With r2SCAN, we obtain for WO2 in P6_3/mmc (no spin) a theoretical lowest direct bandgap of 1.84 eV.